Simulation summary

gaseous ZrF4(SMe2)⁻, doublet, in loosely held pieces, anion of: (dimethyl sulfide)tetrafluorozirconium; ωB97X-D3(BJ); minimum Zr-F distance: 1.939 Å; Zr–S distance: 2.552 Å
gaseous ZrF4(OMe2)⁺, doublet, in loosely held pieces, cation of: (dimethyl ether)tetrafluorozirconium; ωB97X-D3(BJ); minimum Zr-F distance: 1.881 Å; Zr–O distance: 4.310 Å